Computed values

crystal  space group  functional  result
Y2NiZn7  P-4m2  r2SCAN  C_abs/V of a small sphere in water (400–700 nm) 29 μm²/μm³; C_abs/V of a small sphere in water (700–1350 nm) 3.6 μm²/μm³
AgNiSnS4  Imma, #74  r2SCAN  second-order elastic constant C11 109 GPa; second-order elastic constant C12 45.1 GPa; second-order elastic constant C13 62.7 GPa; second-order elastic constant C22 138 GPa; second-order elastic constant C23 78.1 GPa; second-order elastic constant C33 103 GPa
SrFeOSe  Pnma, #62  r2SCAN  highest spin moment in any atom-centred sphere 3.04 μB; stabilization energy of the best altermagnetic state over the best competing magnetic state -2.0 meV per magnetic atom
CoRhSn4  I4/mcm, #140  r2SCAN  formation enthalpy -0.09 eV atom⁻¹